Calculated properties

Within HSE06 on r2SCAN+rVV10 geometries, monoclinic P21/c Hf$_{0.5}$Zr$_{0.5}$O$_{2}$ with 18.8% cation-site Tm doping and 4.69% of O sites vacant for charge compensation (stress-free, one quasi-random Hf13Zr13Tm6O61 cell) (remark: not checked against measurements; the polar phase is strongly distorted) is found to have a ΔE relative to the polar Pca2_1 phase of -37.7 meV per formula unit.
monoclinic (P21/c) ZrO2 with Sc on 6.25% of the cation sites and H on 3.12% of the anion sites (stress-free, one quasi-random Zr30Sc2O62H2 cell) was studied in r2SCAN+rVV10 (remark: not checked against measurements), where its ΔE relative to the polar Pca2_1 phase equals -39.2 meV per formula unit.
Within HSE06 on r2SCAN+rVV10 geometries, antipolar Pbca-Hf$_{0.5}$Zr$_{0.5}$O$_{2}$ with 3.12% of the host cations replaced by silicon and 3.12% by cerium (stress-free, one quasi-random Hf15Zr15SiCeO64 cell) (remark: not checked against measurements) is found to have a ΔE relative to the polar Pca2_1 phase of 9.2 meV per formula unit.
Within HSE06 on r2SCAN+rVV10 geometries, (Sr,W)-codoped HfO$_{2}$ in the non-polar Pbcn phase, with Sr on 6.25% and W on 6.25% of cation sites (stress-free, one quasi-random Hf28Sr2W2O64 cell) (remark: not checked against measurements) is found to have a ΔE relative to the polar Pca2_1 phase of -18.7 meV per formula unit.
Within r2SCAN, ZrO$_{2}$:La,Cl (Pbcn, La cation fraction 6.25%, Cl anion fraction 3.12%) (stress-free, one quasi-random Zr30La2O62Cl2 cell) (remark: not checked against measurements) is found to have a ΔE relative to the polar Pca2_1 phase of 20.0 meV per formula unit.
the tetragonal phase of HfO$_{2}$ (space group P42/nmc) with N and H substituted on 1.56% and 1.56% of the anion sites, respectively (stress-free, Hf32O62NH cell) was studied in r2SCAN+rVV10 (remark: this method missed its lab check), where its ΔE relative to the polar Pca2_1 phase equals 78.2 meV per formula unit.
antipolar orthorhombic (Pbca) HfO2 with Sc on 3.12% of the cation sites and H on 1.56% of the anion sites (stress-free, one quasi-random Hf31ScO63H cell) was studied in HSE06 on r2SCAN+rVV10 geometries (remark: not checked against measurements), where its ΔE relative to the polar Pca2_1 phase equals -11.9 meV per formula unit.
Within LDA, lanthanum- and fluorine-doped tetragonal Hf$_{0.5}$Zr$_{0.5}$O$_{2}$ (space group P42/nmc) with La on 3.12% of the cation sites and F on 1.56% of the anion sites (stress-free, one quasi-random Zr16Hf15LaO63F cell) (remark: the same calculation in r2SCAN+rVV10 missed its lab check) is found to have a ΔE relative to the polar Pca2_1 phase of 35.0 meV per formula unit.
Within HSE06 on r2SCAN+rVV10 geometries, antipolar orthorhombic Pbca ZrO$_{2}$ with a europium cation fraction of 6.25% and a compensating oxygen-vacancy concentration of 1.56% of O sites (stress-free, one quasi-random Zr30Eu2O63 cell) (remark: not checked against measurements) is found to have a ΔE relative to the polar Pca2_1 phase of -0.2 meV per formula unit.
Within PBEsol, Hf$_{0.5}$Zr$_{0.5}$O$_{2}$:Al,F (Pbcn, Al cation fraction 6.25%, F anion fraction 3.12%) (stress-free, one quasi-random Hf15Zr15Al2O62F2 cell) (remark: not checked against measurements) is found to have a ΔE relative to the polar Pca2_1 phase of 57.1 meV per formula unit.
antipolar Pbca-ZrO$_{2}$ with 6.25% of the host cations replaced by strontium and 6.25% by tungsten (stress-free, one quasi-random Zr28Sr2W2O64 cell) was studied in r2SCAN+rVV10 (remark: not checked against measurements), where its ΔE relative to the polar Pca2_1 phase equals -13.0 meV per formula unit.
scandium- and hydrogen-doped tetragonal HfO$_{2}$ (space group P42/nmc) with Sc on 6.25% of the cation sites and H on 3.12% of the anion sites (stress-free, one quasi-random Hf30Sc2O62H2 cell) was studied in PBEsol (remark: the same calculation in r2SCAN+rVV10 missed its lab check), where its ΔE relative to the polar Pca2_1 phase equals 64.9 meV per formula unit.
Within HSE06 on r2SCAN+rVV10 geometries, antipolar orthorhombic (Pbca) ZrO2 with N on 1.56% of the anion sites and F on 1.56% of the anion sites (stress-free, Zr32O62NF cell) (remark: not checked against measurements) is found to have a ΔE relative to the polar Pca2_1 phase of -6.1 meV per formula unit.
the antipolar Pbca phase of Hf$_{0.5}$Zr$_{0.5}$O$_{2}$ with 3.12% cation-site Al and 1.56% anion-site H substitution (stress-free, one quasi-random Zr16Hf15AlO63H cell) was studied in r2SCAN+rVV10 (remark: not checked against measurements), where its ΔE relative to the polar Pca2_1 phase equals -9.8 meV per formula unit.
tetragonal (P42/nmc) Hf0.5Zr0.5O2 with Sr on 3.12% of the cation sites, compensating vacancies on 1.56% of the O sites and uncompensated vacancies on 1.56% of the O sites (stress-free, one quasi-random Zr16Hf15SrO62 cell) was studied in LDA (remark: the same calculation in r2SCAN+rVV10 missed its lab check; the tetragonal cell is distorted, and is tetragonal only on average), where its ΔE relative to the polar Pca2_1 phase equals 11.0 meV per formula unit.
tetragonal P42/nmc HfO$_{2}$ with Sr and Ta substituting 3.12% and 6.25% of the cations, respectively (stress-free, one quasi-random Hf29Ta2SrO64 cell) was studied in HSE06 on r2SCAN+rVV10 geometries (remark: the same calculation in r2SCAN+rVV10 missed its lab check; the tetragonal cell is distorted, and is tetragonal only on average), where its ΔE relative to the polar Pca2_1 phase equals 44.0 meV per formula unit.